Simulation summary

monoclinic palladium bromide PdBr₂ (C2/c, #15) by r2SCAN and r2SCAN+rVV10 -> high-frequency relative permittivity 5.94, ionic dielectric constant 0.34, refractive index 2.44, birefringence 0.900, sub-gap reflectivity R 0.175, optical polarizability 11.9 Å³ per formula unit
MgAgP (F-43m) by HSE -> high-frequency relative permittivity 10.8, refractive index 3.28, birefringence 0.000, sub-gap reflectivity R 0.284, optical polarizability 10.4 Å³ per formula unit